Relaxed structures from a DFT study of the reaction TaI2* → TaI* + I* on Al-terminated Al3Ta(110) precovered with 9.3 C per nm²

They can include metastable forms and reference structures, such as a clean host or a free molecule. Learned potentials proposed many of the starting structures, and made any amorphous part.

A slab (Al66C13Ta18), relaxed in rev-vdW-DF2 with the first 48 atoms held:
97
Lattice="10.8783 0 0 -2.7196 12.8247 0 0 0 25" pbc="T T F"
Al 1.36 2.138 6
Al 4.079 2.138 6
Al 6.799 2.138 6
Al 9.518 2.138 6
Al -1.36 6.412 6
Al 1.36 6.412 6
Al 4.079 6.412 6
Al 6.799 6.412 6
Al -1.36 10.687 6
Al 1.36 10.687 6
Al 4.079 10.687 6
Al 6.799 10.687 6
Al 0 0 7.36
Ta 2.72 0 7.36
Al 5.439 0 7.36
Ta 8.159 0 7.36
Ta 0 4.275 7.36
Al 2.72 4.275 7.36
Ta 5.439 4.275 7.36
Al 8.159 4.275 7.36
Al 0 8.55 7.36
Ta 2.72 8.55 7.36
Al 5.439 8.55 7.36
Ta 8.159 8.55 7.36
Al 1.36 2.138 8.72
Al 4.079 2.138 8.72
Al 6.799 2.138 8.72
Al 9.518 2.138 8.72
Al -1.36 6.412 8.72
Al 1.36 6.412 8.72
Al 4.079 6.412 8.72
Al 6.799 6.412 8.72
Al -1.36 10.687 8.72
Al 1.36 10.687 8.72
Al 4.079 10.687 8.72
Al 6.799 10.687 8.72
Ta 0 0 10.079
Al 2.72 0 10.079
Ta 5.439 0 10.079
Al 8.159 0 10.079
Al 0 4.275 10.079
Ta 2.72 4.275 10.079
Al 5.439 4.275 10.079
Ta 8.159 4.275 10.079
Ta 0 8.55 10.079
Al 2.72 8.55 10.079
Ta 5.439 8.55 10.079
Al 8.159 8.55 10.079
Al 1.373 2.014 11.338
Al 9.552 2.11 11.294
Al 6.711 2.159 11.304
Al 4.07 2.091 11.407
Al -1.36 10.658 11.358
Al 1.326 10.7 11.352
Al 6.872 10.743 11.394
Al 4.106 10.767 11.422
Al 4.076 6.425 11.495
Al 6.76 6.427 11.479
Al -1.324 6.418 11.559
Al 1.385 6.361 11.617
Ta -0.084 12.774 12.7
Ta 0.032 3.893 12.759
Al 8.09 4.043 12.84
Ta 5.395 4.136 12.802
Ta 8.101 8.576 12.792
Ta 2.649 8.67 12.754
Ta 8.069 0.441 12.859
Al 2.691 3.898 12.99
Al -0.057 8.737 12.956
Al 5.325 9.312 13.345
C 1.47 2.217 13.415
C 7.099 2.263 13.368
C 4.556 11.287 13.476
Al 2.635 11.672 13.522
C 1.226 10.18 13.633
C -1.321 7.371 13.757
Al -2.015 10.914 13.844
Al 0.164 0.785 13.897
Al 5.251 1.764 13.972
C 4.076 7.93 14.009
C 7.141 9.934 14.058
C 4.219 0.213 14.334
C 9.634 4.316 14.303
C 3.743 4.96 14.293
Al 0.145 6.095 14.315
Al 5.182 6.352 14.27
C 6.754 5.241 14.358
Al 2.583 6.533 14.443
C 9.244 0.558 14.613
Al 8.475 5.958 14.603
C -1.188 12.383 14.746
Al 6.096 11.476 14.763
Al 8.681 2.431 14.927
Al 2.596 1.347 15.039
Al 0.532 11.441 15.046
Al 3.967 3.521 15.623
Al 6.518 3.685 15.621
